With DFT (r2SCAN), we obtain for Ta4CN [P-3m1] a net magnetization of 0.00 μB/atom.
Calculations on rhombohedral InGeTe3 [R-3] with r²SCAN+rVV10 yield a bulk modulus of 27 GPa.
With the study of a defect in HSE06 (with r²SCAN's lattice and size correction), we obtain for Ca at the Sc position (Ca_Sc) in scheelite-type VScO4 a donor level below the CBM (HSE06) of 3.14 eV and a defect acceptor charge transition level (CTL) relative to E_V from the HSE06 hybrid functional of 0.96 eV.
Calculations on a (100)-oriented surface of monoclinic ScTl3Se3 [P21/m] with DFT (r2SCAN) yield an E_surf of 0.13 J/m^2.